DFT results

## Cd3 Pb4 S1 Se4 Te2 in Cm
r2SCAN results
remark: doubtful: the cell and its end members may not have kept one structure
energy of mixing from Pb4Cd3S3Se4 and Pb4Cd3Te3Se4 in the Cm structure: 5.987 meV/atom